Simulation summary

Bi2ScO6 (P321) by r²SCAN => abs. cross section per particle volume (small sphere in water, 400–700 nm) 11 μm²/μm³, abs. cross section per particle volume (small sphere in water, 700–1350 nm) 4.6 μm²/μm³